- reaction cyclo[C(C(C)(CH2))CCC(CH2)CHCH]* → cyclo[C(CH2)CCCCHCH]* + CH2CC* on Ru(10-15): optB88-vdW//rev-vdW-DF2 (remark: not checked against measurements) reaction energy (each species adsorbed separately) 0.49 eV